Calculated properties

Calculations on the gas-phase reaction Ru(CO)4(N2) → Ru(CO)4 + N2 with r2SCAN-D4//PBE0-D3(BJ) (remark: this method missed its lab check) yield a bond dissociation enthalpy at 298 K of 42.7 kJ/mol.